First-principles data

[PBEsol ΔSCF on r2SCAN+rVV10 geometries] bare wurtzite ZnO(10-10), C atom (in CH3Al; bonded to 3 H and Al) of the adsorbed product of the step AlMe2* → AlMe* + Me* (earlier: AlMe3 monomer dissociates at its bond to Me), coverage 0.75 per nm² (remark: not checked against measurements; the product may have lower forms): ΔEB(C 1s) relative to gaseous Me3Al (reference C bound to 3 H and Al) = -0.62 eV
[r2SCAN-D4/SMD//B3LYP-D4] the aqueous cleavage of the Si-As bond of SiF3-AsH2 (a cluster model of arsenic-doped silicon) by HF2⁻, 3 further explicit waters, etchant at 1 mol/L, associative path (remark: this method missed its lab check; the change with temperature is unreliable; rough, as its top isn't a saddle): log10(k_Eyring/s⁻¹) per bond at 80 °C with 1 mol/L etchant = 7.1
[LAK on r2SCAN geometries] InAlP₂ (P-4m2) with 3.12% Te substitution for P (6.8×10²⁰ cm⁻³), ordered alloy supercell, periodic charge-neutral doping, pristine r2SCAN lattice constants, SOC not included (remark: not checked against measurements): number of delocalised electrons contributed per dopant = 1
[rev-vdW-DF2 on r2SCAN+rVV10 geometries] amorphous GeS2, reaction S-S + HBr → S-Br + H-S of one molecule with one S-S bond, lowest found in a search over such bonds (remark: the same calculation in r2SCAN+rVV10 missed its lab check on reaction energies; a learned potential made the glass): net reaction energy E_rxn (reference: molecule in vacuum and empty glass matrix, negative values favorable) = -0.61 eV
[CCSD(T)//ωB97X-D3(BJ)] gaseous ZnMe2(SMe2), name: (dimethyl sulfide)dimethylzinc (remark: not checked against measurements; the ion is at best metastable; a dipole-bound anion wouldn't show in this basis): AEA to a weakly bound anionic complex of fragments = 0.06 eV
[HSE06] P replacing Si near the interface of a SiO₂ overlayer on Si₃N₄, site in the amorphous SiO₂ film, 0.9 Å off interface 2, bonds to 1 nitrogen and 3 oxygen (remark: one site in one model; this method missed its lab check; includes rebonding): total mass-weighted displacement, +1/-1 = 10.3 amu^½ Å
[HSE06] regular Si-Si bond with added NH near the interface of SiO2 on Si0.75Ge0.25(001) strained to Si, 1.6 Å from interface 1 on the Si₀.₇₅Ge₀.₂₅ side (remark: one site in one model; a lower structure may be missing; not checked against measurements): ΔE_pass vs. N₂ and H₂ molecules, Fermi level at the Si₀.₇₅Ge₀.₂₅ midgap (exothermic < 0) = -1.18 eV, passivation reaction energy (negative if exothermic) from NH3, releasing H2 (Fermi level at mid-gap of Si0.75Ge0.25) = -0.07 eV
[r²SCAN] amorphous In-Zn mixed oxide with a molar In-to-Zn ratio of 1:2, In atom (bonded to 5 O and 1 H; to 6 O without the defect; 2.33 Å from the defect) at an O vacancy with one H 2.9 Å away (charge -1; as H on metal; the missing O was bonded to 1 In and 3 Zn; the metals nearest to the vacant site are Zn at 1.5 Å, Zn at 1.6 Å, Zn at 1.9 Å, In at 2.7 Å and In at 2.9 Å) (remark: such values missed their lab check, which had only other elements; a learned potential made the glass; metals trap two of the electrons, and in HSE06 such forms are almost never as stable as charge +1): quadrupole coupling constant C_Q of ¹¹⁵In = 297 MHz, ηQ = 0.77